DFT results

When regular Al-O bond near the a-Al2O3/a-InGaZn4O7 interface (0.9 Å into the amorphous Al2O3 from interface 1, total charge 0, reaction: Al-O + H2 → Al-H + H-O) is calculated with r2SCAN + transition-state theory with a kT/h prefactor (remark: one path at one site in one model; the reactants have a lower arrangement; not checked against measurements), the lg(k_f/s⁻¹), ZPE-corrected, at 125 °C is 1.9 and the lg(k_f/s⁻¹), ZPE-corrected, at 400 °C is 6.6.
We ran HSE06 + transition-state theory with a kT/h prefactor on an As dangling-bond centre with one As, one Ga and one In neighbour near the interface of Al2O3 and As-terminated In0.5Ga0.5As(001) (1.4 Å into the In0.5Ga0.5As from interface 2, the lower As-terminated (001) face of In0.5Ga0.5As against Al2O3, total charge +1, reaction: As-H + H on an anion → bare As + H2) (remark: one path at one site in one model; the bonds that change differ from those named; more than one step, with one saddle converged; not checked against measurements) and found that its lg(k_f/s⁻¹), ZPE-corrected, at 125 °C is 1.5 and its lg(k_f/s⁻¹), ZPE-corrected, at 400 °C is 6.4.
When an O vacancy near an interface of the Hf0.5Zr0.5O2/SiO2/Si(001) stack (0.1 Å into the amorphous Hf0.5Zr0.5O2 from interface 2, the first interface of SiO2 with Hf0.5Zr0.5O2, total charge +1, reaction: H in the O vacancy → the vacancy + H on a nearby anion) is calculated with HSE06 + transition-state theory with a kT/h prefactor (remark: one path at one site in one model; not checked against measurements), the lg(k_f/s⁻¹), ZPE-corrected, at 125 °C is -9.5 and the lg(k_f/s⁻¹), ZPE-corrected, at 400 °C is -0.1.
We ran HSE06 + transition-state theory with a kT/h prefactor on V_N near the interfaces of Si3N4 on polar-terminated GaN (6.0 Å into the GaN from interface 2, the N face, (000-1), of GaN against Si3N4, total charge +2, reaction: H in the N vacancy → the vacancy + H on a nearby anion) (remark: one path at one site in one model; not checked against measurements) and found that its lg(k_f/s⁻¹), ZPE-corrected, at 125 °C is -16.1 and its lg(k_f/s⁻¹), ZPE-corrected, at 400 °C is -4.0.
When an N dangling bond (backed by two Si) near the interface of nitrided SiO2 on Si0.75Ge0.25(110) strained to Si (0.3 Å into the amorphous SiO2 from interface 2, total charge 0, reaction: N-H → bare N + H in a nearby bond) is calculated with RPBE + transition-state theory with a kT/h prefactor (remark: one path at one site in one model; the bonds that change differ from those named; not checked against measurements), the lg(k_f/s⁻¹), ZPE-corrected, at 125 °C is -21.8, the lg(k_f/s⁻¹), ZPE-corrected, at 400 °C is -7.4, the log10 of the ZPE-corrected reverse rate constant in s⁻¹ at 125 °C is -15.3 and the log10 of the ZPE-corrected reverse rate constant in s⁻¹ at 400 °C is -3.5.
We ran r2SCAN + transition-state theory with a kT/h prefactor on V_O near the a-HfO2/a-In3GaZn2O8 interface (6.3 Å into the amorphous In3GaZn2O8 from interface 2, total charge +2, reaction: H in the O vacancy + H on a nearby anion → the vacancy + H2) (remark: one path at one site in one model; not checked against measurements) and found that its lg(k_f/s⁻¹), ZPE-corrected, at 125 °C is -3.7 and its lg(k_f/s⁻¹), ZPE-corrected, at 400 °C is 3.3.
We ran HSE06 + transition-state theory with a kT/h prefactor on a Ge dangling bond (backed by three Ge) near the interface of GeO2 on Ge(001) (1.5 Å into the Ge from interface 2, total charge 0, reaction: Ge• + H2 → Ge-H + H) (remark: one path at one site in one model; the released atom ends up bonded, not free; more than one step, with one saddle converged; not checked against measurements) and found that its lg(k_f/s⁻¹), ZPE-corrected, at 125 °C is -2.6 and its lg(k_f/s⁻¹), ZPE-corrected, at 400 °C is 4.0.
When an unsaturated bond on a C atom bonded to three Si atoms, close to the interface of SiO2 on the polar faces of 4H-SiC, model 4 (0.8 Å into the 4H-SiC from interface 2, the C face, (000-1), of 4H-SiC against SiO2, total charge 0, reaction: C• + H2 → C-H + H) is calculated with RPBE + transition-state theory with a kT/h prefactor (remark: one path at one site in one model; the same calculation in HSE06 missed its lab check), the lg(k_f/s⁻¹), ZPE-corrected, at 125 °C is 7.1, the lg(k_f/s⁻¹), ZPE-corrected, at 400 °C is 9.7, the log10 of the ZPE-corrected reverse rate constant in s⁻¹ at 125 °C is 8.4 and the log10 of the ZPE-corrected reverse rate constant in s⁻¹ at 400 °C is 10.5.
We ran LC-ωPBE + transition-state theory with a kT/h prefactor on a silicon dangling bond with two O back-bonds and one Si back-bond near the SiO2/Si(110) interface (1.4 Å into the amorphous SiO2 from interface 1, total charge 0, reaction: Si• + NH3 → Si-NH2 + H) (remark: one path at one site in one model; the released atom ends up bonded, not free; an end point may not be fully relaxed; more than one step, with one saddle converged; not checked against measurements) and found that its lg(k_f/s⁻¹), ZPE-corrected, at 125 °C is 10.8 and its lg(k_f/s⁻¹), ZPE-corrected, at 400 °C is 11.9.
When near-interface oxygen vacancy in a-SiO2/a-InGaZnO4, structural model 2 (1.3 Å into the amorphous InGaZnO4 from interface 2, total charge +1, reaction: H in the O vacancy → the vacancy + H on a nearby anion) is calculated with HISS + transition-state theory with a kT/h prefactor (remark: one path at one site in one model; not checked against measurements), the lg(k_f/s⁻¹), ZPE-corrected, at 125 °C is -3.0 and the lg(k_f/s⁻¹), ZPE-corrected, at 400 °C is 3.8.
We ran RPBE + transition-state theory with a kT/h prefactor on a N3≡Ga• dangling bond near the SiO2/GaN polar-face interfaces (0.7 Å into the GaN from interface 1, the Ga face, (0001), of GaN against SiO2, total charge 0, reaction: Ga• + H2O → Ga-OH + H) (remark: one path at one site in one model; the released atom ends up bonded, not free; may include a change elsewhere in the stack; not checked against measurements) and found that its lg(k_f/s⁻¹), ZPE-corrected, at 125 °C is -4.0 and its lg(k_f/s⁻¹), ZPE-corrected, at 400 °C is 3.1.
We ran HISS + transition-state theory with a kT/h prefactor on an As dangling bond (backed by two Ga) near the interface of Al2O3 on As-terminated GaAs(001) (0.7 Å into the GaAs from interface 1, the upper As-terminated (001) face of GaAs against Al2O3, total charge 0, reaction: among the atoms of As• + H2O, a step that breaks O-H and forms As-H and Al-O) (remark: one path at one site in one model; a more direct path may be much lower; the reactants have a lower arrangement; not checked against measurements) and found that its lg(k_f/s⁻¹), ZPE-corrected, at 125 °C is 9.4 and its lg(k_f/s⁻¹), ZPE-corrected, at 400 °C is 11.0.
When V_O near the interface of HfO2/SiO2 on Si0.75Ge0.25(001) pseudomorphically strained to Si (0.3 Å into the Si0.75Ge0.25 from interface 1, the upper (001) face of Si0.75Ge0.25 against SiO2, total charge 0, reaction: among the atoms of Si-Si + HCl, a step that breaks Si-Si and O-H and forms Si-H and Si-H) is calculated with HSE06 + transition-state theory with a kT/h prefactor (remark: one path at one site in one model; a more direct path may be much lower; not checked against measurements), the lg(k_f/s⁻¹), ZPE-corrected, at 125 °C is -9.9 and the lg(k_f/s⁻¹), ZPE-corrected, at 400 °C is -0.4.
We ran HSE06 + transition-state theory with a kT/h prefactor on V_O near the a-HfO2/a-Al2O3 interface (1.9 Å into the amorphous Al2O3 from interface 1, total charge +2, reaction: H in the O vacancy + H on a nearby anion → the vacancy + H2) (remark: one path at one site in one model; not checked against measurements) and found that its lg(k_f/s⁻¹), ZPE-corrected, at 125 °C is 7.4 and its lg(k_f/s⁻¹), ZPE-corrected, at 400 °C is 9.9.
We ran r2SCAN + transition-state theory with a kT/h prefactor on a dangling bond of Si3≡Si• type near the Si(001)/HfSiO4 interface (0.6 Å into the Si from interface 1, the upper (001) face of Si against HfSiO4, total charge 0, reaction: Si• + H2 → Si-H + H) (remark: one path at one site in one model; the released atom ends up bonded, not free; the same calculation in HSE06 missed its lab check) and found that its lg(k_f/s⁻¹), ZPE-corrected, at 125 °C is 1.6 and its lg(k_f/s⁻¹), ZPE-corrected, at 400 °C is 6.4.
We ran HISS + transition-state theory with a kT/h prefactor on a regular O atom near the interface of amorphous Al2O3 on β-Ga2O3(-201) (3.4 Å into the amorphous Al2O3 from interface 1, total charge +1, reaction: O-H → H on another O, sought towards the channel's middle) (remark: one path at one site in one model; the reactants have a lower arrangement; not checked against measurements) and found that its lg(k_f/s⁻¹), ZPE-corrected, at 125 °C is 10.8 and its lg(k_f/s⁻¹), ZPE-corrected, at 400 °C is 11.9.
When a regular In-O bond near the interface of amorphous Al2O3 on amorphous InGaZnO4 (2.0 Å into the amorphous InGaZnO4 from interface 1, total charge 0, reaction: In-O + NH3 → In-NH2 + H-O) is calculated with HISS + transition-state theory with a kT/h prefactor (remark: one path at one site in one model; the bonds that change differ from those named; an end point may not be fully relaxed; more than one step, with one saddle converged; not checked against measurements), the lg(k_f/s⁻¹), ZPE-corrected, at 125 °C is 3.2 and the lg(k_f/s⁻¹), ZPE-corrected, at 400 °C is 7.4.
We ran HSE06 + transition-state theory with a kT/h prefactor on V_O near the a-La2O3/a-SiO2 interface (1.8 Å into the amorphous La2O3 from interface 1, total charge +1, reaction: H in the O vacancy → the vacancy + H on a nearby anion) (remark: one path at one site in one model; not checked against measurements) and found that its lg(k_f/s⁻¹), ZPE-corrected, at 125 °C is -18.5, its lg(k_f/s⁻¹), ZPE-corrected, at 400 °C is -5.5, its log10 of the ZPE-corrected reverse rate constant in s⁻¹ at 125 °C is 9.7 and its log10 of the ZPE-corrected reverse rate constant in s⁻¹ at 400 °C is 11.2.
When an O vacancy near the a-Al2O3/c-In2O3(001) (bixbyite) interface (0.0 Å into the amorphous Al2O3 from interface 2, total charge 0, reaction: the O vacancy + H2 → 2 H on its cations) is calculated with RPBE + transition-state theory with a kT/h prefactor (remark: one path at one site in one model; not checked against measurements), the lg(k_f/s⁻¹), ZPE-corrected, at 125 °C is 10.3, the lg(k_f/s⁻¹), ZPE-corrected, at 400 °C is 11.6, the log10 of the ZPE-corrected reverse rate constant in s⁻¹ at 125 °C is 5.5 and the log10 of the ZPE-corrected reverse rate constant in s⁻¹ at 400 °C is 8.8.
When an O(Hf)3 dangling-bond defect near the a-HfO2/ML-WS2 interface (1.4 Å into the amorphous HfO2 from interface 2, total charge 0, reaction: O-H + H′2 → O-H′ + HH′) is calculated with RPBE + transition-state theory with a kT/h prefactor (remark: one path at one site in one model; more than one step, with one saddle converged; not checked against measurements), the lg(k_f/s⁻¹), ZPE-corrected, at 125 °C is 1.0, the lg(k_f/s⁻¹), ZPE-corrected, at 400 °C is 6.1, the log10 of the ZPE-corrected reverse rate constant in s⁻¹ at 125 °C is 1.2 and the log10 of the ZPE-corrected reverse rate constant in s⁻¹ at 400 °C is 6.2.
We ran HISS + transition-state theory with a kT/h prefactor on V_O near the a-ZrO2/a-SiO2 interface (0.8 Å into the amorphous SiO2 from interface 1, total charge +1, reaction: H in the O vacancy → the vacancy + H on a nearby anion) (remark: one path at one site in one model; not checked against measurements) and found that its lg(k_f/s⁻¹), ZPE-corrected, at 125 °C is -1.3, its lg(k_f/s⁻¹), ZPE-corrected, at 400 °C is 4.7, its log10 of the ZPE-corrected reverse rate constant in s⁻¹ at 125 °C is -8.8 and its log10 of the ZPE-corrected reverse rate constant in s⁻¹ at 400 °C is 0.3.
We ran HISS + transition-state theory with a kT/h prefactor on V_O near the a-HfO2/a-In2O3 interface (1.3 Å into the amorphous In2O3 from interface 1, total charge +1, reaction: H in the O vacancy → the vacancy + H on a nearby anion) (remark: one path at one site in one model; may include a change elsewhere in the stack; not checked against measurements) and found that its lg(k_f/s⁻¹), ZPE-corrected, at 125 °C is -8.1 and its lg(k_f/s⁻¹), ZPE-corrected, at 400 °C is 0.7.
When non-defect O atom near the interface of a-InGa3Zn2O8 with an a-Al2O3 overlayer (5.2 Å into the amorphous Al2O3 from interface 1, total charge +1, reaction: O-H → H on another O, sought towards the channel's middle) is calculated with HSE06 + transition-state theory with a kT/h prefactor (remark: one path at one site in one model; the reactants have a lower arrangement; not checked against measurements), the lg(k_f/s⁻¹), ZPE-corrected, at 125 °C is 8.1 and the lg(k_f/s⁻¹), ZPE-corrected, at 400 °C is 10.3.
We ran HSE06 + transition-state theory with a kT/h prefactor on an unsaturated bond on a C atom bonded to three Si atoms, close to the interface of Al2O3 on 4H-SiC(0001) (1.0 Å into the 4H-SiC from interface 2, the C face, (000-1), of 4H-SiC against Al2O3, total charge +1, reaction: among the atoms of C-H + H in a bond of the channel, a step that breaks C-Si, C-H and Si-H and forms C-H, C-Si and O-Al) (remark: one path at one site in one model; a more direct path may be much lower; this method missed its lab check) and found that its lg(k_f/s⁻¹), ZPE-corrected, at 125 °C is 1.0, its lg(k_f/s⁻¹), ZPE-corrected, at 400 °C is 6.1, its log10 of the ZPE-corrected reverse rate constant in s⁻¹ at 125 °C is 6.7 and its log10 of the ZPE-corrected reverse rate constant in s⁻¹ at 400 °C is 9.5.